ZrRhCoAl (#216) was studied in PET-OMat-S (machine-learned potential) (remark: not the ground state), where its volume per atom equals 15.1 A^3/atom.

ScAgS₂ (#113) was studied in r²SCAN (remark: doubtful), where its conduction-band effective mass equals 1.97 m_0.

Within r²SCAN, CaHfPt₂Sn (#119) (on the lattice of CaTiPt2Sn) (remark: without LO-TO splitting) is found to have a highest optical phonon frequency at Γ of 209 cm^-1.

Within PET-OMat-S (machine-learned potential), RbK₂InCl₄ (#10) (-0.75% biaxial strain in the (001) plane) is found to have an E_strain of 0.289 meV per atom and a mean in-plane normal stress in the tension-positive convention of -0.181 GPa.

Ru₂AlCu (#166) was studied in PET-OMat-S (machine-learned potential), where its G_Hill equals 76.05 GPa, its aggregate Young's modulus Y (VRH) equals 201.9 GPa, its elastic constant C11 equals 319.3 GPa, its elastic constant C12 equals 146.0 GPa, its elastic constant C13 equals 119.7 GPa and its elastic constant C33 equals 342.3 GPa.

AgAlS2 (P3m1) (-0.5% biaxial strain in the (10-10) plane) was studied in PET-OMAD-S (machine-learned potential) (remark: without LO-TO splitting), where its highest optical phonon frequency at Γ equals 445 cm^-1.

Ti₃MoRu₂ (#123) was studied in PBEsol, where its volume per atom equals 14.5 A^3/atom.

Within LDA, ScInN₂ (#129) is found to have an enthalpy of formation of -1.13 eV per atom.

In₂As (#194) was studied in HSE06 (remark: without LO-TO splitting), where its highest optical phonon frequency at Γ equals 137 cm^-1.

In₄GaP₅ (#82) was studied in PBEsol0+SOC, where its theoretical minimum direct band gap equals 2.258 eV. Experimentally, Ga0.2In0.8P (alloy, F-43m) has a band gap of 1.54 eV (single crystal, 300 K, direct, absorption).

Within HSEsol, MgLaNi₂P₂ (#164) is found to have a minimum optical phonon frequency ω_min at the Γ point (imaginary modes negative) of 121.9 cm^-1.

Within N12, BaCaS₂ (#194) is found to have a theoretical band gap E_g of 2.13 eV.

Within PBEsol, NaRbTa₂S₄ (#164) is found to have an elastic constant C13 of 38.18 GPa, an elastic constant C33 of 159.8 GPa, an elastic constant C44 of 45.17 GPa, a ν (Hill average) of 0.235, a longitudinal wave velocity of the polycrystalline aggregate of 4.834 km s⁻¹ and a transverse elastic wave velocity in the polycrystal of 2.844 km s⁻¹.

Within PET-MAD-S 1.6 (machine-learned potential), AgScSe₂ (#122) (remark: without LO-TO splitting) is found to have a highest optical phonon frequency at Γ of 270 cm^-1.

Within PBEsol, TiTa2Nb3 (P4/mmm) (on the lattice of TiTa2Mo3) is found to have a minimum optical phonon frequency ω_min at the Γ point (imaginary modes negative) of 56.58 cm^-1.

In₄RhCu (#97) was studied in MS-B86bl (remark: doubtful: it includes the strain energy of another functional's geometry), where its enthalpy of formation equals -0.21 eV per atom.